First-principles data

crystal & space group & system & theory & remark & result \\
\hline
a-Ga-Zn-O (cation ratio Ga:Zn = 2:1) & - & O atom (bonded to 2 Ga and 1 Zn at 1.80 to 1.98 Å), non-defective cell, melt-quench realization 1 & LAK on r2SCAN geometries & such values missed their lab check; a learned potential made the glass; the sign means little, as η is near 1 & ¹⁷O quadrupolar coupling constant C_Q 4.46 MHz \\
tetragonal BaIr2P2 & I4/mmm & after r2SCAN structural relaxation & r2SCAN with spin–orbit coupling + Boltzmann transport with a constant mean free path & the same calculation in r2SCAN missed its lab check; a component's sign depends on the scattering that is assumed & ordinary Hall coefficient R_0 at 295 K in a weak field parallel to a (negative for electron-like carriers) -0.080 ×10⁻¹⁰ m³/C; ordinary weak-field Hall coefficient at 295 K with the field along the c axis (negative for electron-like carriers) 0.250 ×10⁻¹⁰ m³/C; directionally averaged low-field Hall coefficient R_0 at T = 295 K 0.030 ×10⁻¹⁰ m³/C \\
B interstitial at the Σ3 (111)[1-10] symmetric tilt grain boundary in CsCl-type RhAl & - & 1 solute atom per 0.61 nm² & DFT (PBEsol) & not checked against measurements; the fracture surfaces are metastable & free-surface minus interface segregation energy per solute atom (Rice-Wang, negative = embrittling), with the most stable site on either fracture surface -1.00 eV \\
(101) face of α-cristobalite (SiO2) bearing 4.9 single silanols (≡Si–OH) per square nanometre & - & reaction O-AlMe2* + OH → O-AlMe(OH)* + Me (ligand's substitution by a radical; following O-H* + AlMe3 → O-AlMe2* + CH4; the grafted Al is bonded to one O and one OH of the surface), calculated in a cell of 1.63 square nanometers & HSE06-D3(BJ)//r2SCAN+rVV10 & not checked against measurements; an electron probably moves on adsorption; the surface has already gained unpaired spins & reactant adsorption energy (negative if bound) -2.13 eV \\